{"compound": "BeZn5S4Te2", "space_group": "P3m1", "method": "r2SCAN meta-GGA", "direction-averaged hole mass mh (harmonic mean) [mₑ]": 0.330}
{"compound": "CaMnTeSO8", "space_group": "P3m1", "method": "DFT (PBEsol)", "remark": "doubtful", "direction-averaged hole mass mh (harmonic mean) [mₑ]": 2.795}
{"compound": "Li3PSe4", "space_group": "Pmn21", "method": "rMS-RPBEl", "direction-averaged hole mass mh (harmonic mean) [mₑ]": 1.219}
{"compound": "OsO4", "space_group": "I-42m", "system": "4 GPa", "method": "r²SCAN+D3(BJ)", "direction-averaged hole mass mh (harmonic mean) [mₑ]": 3.180}